Compound, Space group, System, Theory, Remark, Result
the reaction Ni(iPr-amd)2* → Ni(CH3CH(CH3)NC(CH3)NC(CH3)CH3)(iPr-amd)* + H* on Al/Ni-terminated NiAl(110) precovered with 12.2 Al per nm², -, "1.64 nm² cell, iPr-amd: N,N'-diisopropylacetamidinate", RPBE//rev-vdW-DF2, the surface itself rearranges; the clean surface was searched harder than the layer, "energy of the transition state less that on the clean surface, both relative to the gas -1.99 eV"
Zn substituting for Mo in free-standing monolayer 2H-MoSe2, -, -, dielectric-dependent range-separated hybrid r2SCAN, -, highest stable charge 1 e; lowest stable charge -2 e
amorphous Al2O3 with a surface OH density of 7.2 nm⁻², -, "surface O atom (bonded to H and Al, and to B of the adsorbate; 0.6 Å below the adsorbate-free surface's top heavy atom) beside intact adsorbed BMe3, coverage 0.90 per nm²", r2SCAN+rVV10, "one small patch, and a learned potential made the glass; the surface is metastable, as it has a lower form", bond length O-H 0.96 Å; bond length O-Al 1.85 Å; bond length O-B (to the adsorbate) 1.64 Å
β-Si3N4, -, "interstitial Sn diffusion, path: the lowest for long-range travel along one line, charge 0", PBEsol, not checked against measurements, lowest principal value of the saddle's elastic dipole less the ground state's orientation average (positive if it expands the crystal) -2.3 eV; middle principal value of the saddle's elastic dipole less the ground state's orientation average (positive if it expands the crystal) 0.0 eV; highest principal value of the saddle's elastic dipole less the ground state's orientation average (positive if it expands the crystal) 0.0 eV
an interstitial O2 molecule in amorphous In-Ga-Zn oxide (In:Ga:Zn = 1:1:4), -, "at a site beside a void where it rests at charge 0 as a triplet O2 molecule, with O bonded to no metal, and O bonded to Zn at 2.30 Å, Fermi level at the conduction band minimum, against O2 gas", HISS, "a learned potential made the glass; not checked against measurements, and a related check on crystals missed; without dispersion; one site in one model; includes a lasting rearrangement of the glass", formation energy (charge 0) 1.03 eV; formation energy (charge -2) -0.90 eV
HfF4 adsorbate on the clean (110) surface of molybdenum, -, "coverage 0.89 per nm², intact", rev-vdW-DF2, the same calculation in r2SCAN+rVV10 missed its lab check, adsorption energy (negative if bound) -1.56 eV
clean Ag(111), -, "etch step XeF2(g) → F (on 3 Ag) + XeF (on 2 Ag) (XeF2 breaking its Xe-F bond), 1.15 nm² cell", r2SCAN+rVV10, not checked against measurements, reaction energy (from the separated reactants to the product) -1.93 eV
bare W(110), -, "tetrakis(dimethylamido)hafnium adsorbed on a full inhibitor layer of butanoic acid (bound by nPrCOOH → C4H7O* + O* + ½ H2; 4.0 per nm²), 1.48 nm² cell", rev-vdW-DF2//r2SCAN+rVV10, not checked against measurements, molecular adsorption energy (negative if bound) -0.78 eV
gas-phase reaction VO(OiPr)3 → VO(OH)(OiPr)2 + propene, -, -, r2SCAN-D4//PBE0-D3(BJ), not checked against measurements, reaction enthalpy at 298 K 79.9 kJ/mol
zinc-blende GaAs, F-43m, "P on Ga's site, net spin 0 μB at charge +2 and 1 μB at charge +1", DD-r2SCAN, such values missed their lab check, "relaxation energy (charge +2, from the geometry of charge +1) 0.20 eV; Huang Rhys factor (charge +2, from the geometry of charge +1) 10; effective phonon energy (charge +2, along the +2/+1 configuration coordinate) 19 meV; relaxation energy (charge +1, from the geometry of charge +2) 0.19 eV; Huang Rhys factor (charge +1, from the geometry of charge +2) 10; effective phonon energy (charge +1, along the +2/+1 configuration coordinate) 18 meV"
rupture of the Si–Ge bond of Si(GeH3)(OH)2-GeH3 (a molecular model of SiGe) by F⁻-assisted water attack in aqueous medium, -, "3 further explicit waters, etchant at 1 mol/L, an alternative to the lowest path found, associative path", ωB97M-V/SMD//B3LYP-D4, this method missed its lab check; ωB97M-V's barriers for Ge and SiGe are far above those from measured etch rates, Gibbs energy barrier at 25 °C (largest rise from the reactants or any minimum reached first) 60.4 kJ/mol
amorphous InGaZnO4 (cooled at 270 K/ps), -, "O atom (bonded to 3 In and 1 Ga; 3.34 Å from the defect) at interstitial H (charge +1; as a hydroxyl; nearest metals Ga at 2.5 Å, Ga at 2.6 Å, Ga at 2.7 Å, In at 2.8 Å and Zn at 2.8 Å)", r²SCAN, such values missed their lab check; a learned potential made the glass, quadrupole coupling C_Q of ¹⁷O 1.69 MHz; field-gradient asymmetry η 0.89
"C2F⁻ formation from gaseous C3F3 by electron-induced ion-pair dissociation, leaving CF2⁺", -, parent molecule: trifluoropropargyl radical, CCSD(T)//ωB97X-D3(BJ), not checked against measurements, thermochemical threshold energy at 0 K 12.10 eV
clean Cu(111), -, "reaction [C6H5N]H* + SiH3(NiPr2) → [C6H5N]SiH3* + HNiPr2 (SiH3(NiPr2) = (diisopropylamino)silane) at a full inhibitor layer of aniline (bound by aniline → C6H6N* + ½ H2; 5.4 per nm²), 1.48 nm² cell", r2SCAN+rVV10, "not checked against measurements; from a constrained structure, not a true saddle", transition-state energy (relative to the separated reactants) 5.91 eV; activation barrier (from the adsorbed state) 6.33 eV
gaseous SnH2(CO)⁻, -, "doublet, anion of: carbonyldihydridotin", ωB97X-D3(BJ), -, zero-point energy 0.458 eV; lowest harmonic wavenumber 98 cm-1; highest harmonic wavenumber 1828 cm-1
reaction Ti(N(CH3)2)3Cp(g) + Si2H6(g) → TiSi2(s) + 3 CH3NCH2(g) + 5/2 C2H4(g) + 2 H2(g), -, -, ωB97M(2) with measured sublimation enthalpies and rev-vdW-DF2's formation energy of the solid, the same calculation in ωB97M-V missed its lab check, reaction enthalpy at 298 K 3.12 eV